DFT (r2SCAN) run on InCdPt10 [No. 65], -0.8% isotropic strain within the (001) plane finished: density of states within about 0.4 eV of the Fermi level = 0.811 states/eV per atom, energy relative to the unstrained cell = 1.375 meV/atom, mean in-plane stress, positive in tension = -1.700 GPa
r2SCAN+rVV10 run on HgPbSe2 [P-4m2], on the lattice of HgPbS2 finished: calculated smallest direct gap = 0.966 eV